First-principles data

PBEsol gives AuCu₄ (I4/m) (remark: without LO-TO splitting) a top zone-centre optical mode of 216 cm⁻¹.
r²SCAN predicts that the (112̄0) face of Ga₃BN₃P (P3m1) (6.4 Å thick film) has an ionization energy of 5.38 eV.
r²SCAN gives YHfN₂ (R3̄m) an electronic DOS in a window of about ±0.2 eV centered on the Fermi energy of 0.213 states/eV per atom and a Fermi-surface average of vF of 9.127 10⁵ m/s.
r²SCAN gives PtPd₂Cu (Cmcm) a lattice parameter a of 7.637 Å, a unit-cell edge length b of 7.759 Å, a cell length c of 3.851 Å, a ρ_calc of 13.72 g cm⁻³, an average nearest-neighbor distance ⟨dNN⟩ of 2.673 Å and a smallest interatomic separation of 2.669 Å.
HSE06 predicts that Zn2GeTe4 (I-42m) has a volume of 31.3 A^3/atom.
HSE06 gives InGaAl₄Sb₄As₂ (Cm) an average nearest-neighbor distance around Sb (CN = 4) of 2.672 Å and an average nearest-neighbor distance around As (CN = 4) of 2.549 Å.
HSE06 predicts that a neutral Se-on-Cu antisite defect (Se_Cu) (next to 1 Cu, 2 S, 2 Se and 2 Zr) in Cu₂ZrSSeTe (P1̄) (pure-element reservoirs, 24-atom supercell) (remark: doubtful: it includes the strain energy of another functional's geometry) has a defect formation enthalpy ΔHf of 2.43 eV.
DD-r2SCANH predicts that an As dopant on a P site (As_P) in lacroixite (NaAlPO₄F) (1-in-4 replacement) has a calculated max. energy gap near EF of 9.730 eV and a calculated E_gap (HOMO-LUMO) of 9.730 eV.
r²SCAN predicts that a Pb dopant on a Bi site (Pb_Bi) in Zr₆CuBi₂ (P6̄2m) (with 25% lead) has an electronic DOS in a window of about ±0.4 eV centered on the Fermi energy of 0.799 states/eV per atom.
PBEsol gives the (101̄0) face of La₂Cu₃Si (P6₃/mmc) (14.3 Å thick film) an electronic DOS in a window of about ±0.2 eV centered on the Fermi energy of 0.605 states/eV per atom.
r2SCAN+SOC predicts that a Sn dopant on an In site (Sn_In) (site 1 of 3) in Ti₆TaIn₅ (Cmmm) (with 20% tin) has an electronic DOS in a window of about ±0.4 eV centered on the Fermi energy of 0.863 states/eV per atom.
LDA+SOC gives Pt₂Cu (I4/mmm) a volume of 13.5 A^3/atom.
r²SCAN predicts that Fe₅Co₄Ni (P4/m) has a lattice parameter a of 6.319 Å, a cell length c of 2.870 Å, a ρ_calc of 8.312 g cm⁻³, an average nearest-neighbor distance ⟨dNN⟩ of 2.455 Å and a smallest interatomic separation of 2.451 Å.
HSE06 gives SnGe₁₁ (C222) an electronic DOS in a window of about ±0.4 eV centered on the Fermi energy of 0.013 states/eV per atom.
PET-OMat-S (machine-learned potential) predicts that a neutral Al-on-As antisite in GaAlAsSb (P3m1) (36-atom cell, from the pure elements) has a defect formation enthalpy ΔHf of 2.02 eV.
AM05 predicts that Ir substituting for Ru in MgSc3Ru2 (P4/mmm) (1 in 8) (remark: doubtful: it includes the strain energy of another functional's geometry) has an energy of substitution of -1.02 eV.
r²SCAN gives ordered In₀.₃Ga₀.₅Al₀.₂P₀.₆As₀.₄ (C2) a volume of 22.8 A^3/atom.
HSEsol predicts that the (001) face of Ni₂Cu (C2/c) (4.0 Å thick film) has a calculated band-gap energy of 0.00 eV.
r²SCAN predicts that the (101̄0) face of delta-Pd₂Al₃ (P3̄m1) (7.3 Å thick film) has a surface energy γ of 1.91 J m-2.
LDA gives Co2Al3 (R-3m) an electronic DOS in a window of about ±0.2 eV centered on the Fermi energy of 0.733 states/eV per atom, a spin polarization near the Fermi level of -27.75 % and a largest local magnetic moment (spin contribution) of 0.664 μ_B.
vdW-DF-cx predicts that the (100) face of HfTaN (P4/nmm) (6.5 Å thick film) has an electronic DOS in a window of about ±0.2 eV centered on the Fermi energy of 0.663 states/eV per atom.
r²SCAN predicts that a neutral Hf monovacancy (V_Hf) in Hf₃ZrN (Pm3̄m) (35-site supercell) has an average nearest-neighbor outward relaxation at the defect site of 0.077 Å and a displacement d_max of the most displaced host atom of 0.077 Å.
r²SCAN predicts that an atomically thin sheet of ordered MoS₀.₅Te₁.₅ has a calculated max. energy gap near EF of 1.129 eV and a calculated E_gap (HOMO-LUMO) of 1.129 eV.
PBEsol gives a neutral Sb monovacancy (V_Sb) (site 4 of 5) in ordered In₀.₂₅Al₀.₇₅As₀.₃₇₅Sb₀.₆₂₅ (R3m) (48-site supercell) an average nearest-neighbor outward relaxation at the defect site of -0.502 Å and a displacement d_max of the most displaced host atom of 0.793 Å.
optB88-vdW gives Sc₂RhGa₃ (P6₃/mmc) an electronic DOS in a window of about ±0.4 eV centered on the Fermi energy of 0.661 states/eV per atom.
N12 gives the (100) face of BaMgAg (I4/mmm) (11.8 Å thick film) a surface energy γ of 0.58 J m-2.
HSE06 predicts that Nb₉AlB₁₇ (Cm) (intermediate defect pair) has an electronic DOS in a window of about ±0.4 eV centered on the Fermi energy of 0.295 states/eV per atom.
HSE06 predicts that the (010) face of Pd₂NiTe₂ (Ibam) (11.3 Å thick film) (remark: doubtful: it includes the strain energy of another functional's geometry) has a surface energy γ of 0.16 J m-2.
r2SCAN+D3(BJ)-ATM gives the (001) surface of CsVSe2 (C2/c) (10.6 Å film) a conduction band minimum below the vacuum level of 3.93 eV.
PBEsol predicts that a Ga dopant on a Sn site (Ga_Sn) (4-fold site) in Ca₂Rh₄Sn₃Sb (C222) (1-in-9 replacement) has an energy of substitution of -0.24 eV.
PBEsol gives Zr3NbBi (C2/m) a formation energy from the elements of -0.16 eV per atom.
PBEsol gives Ag4Cd2SnGeS8 (Pm) a volume of 23.0 A^3/atom.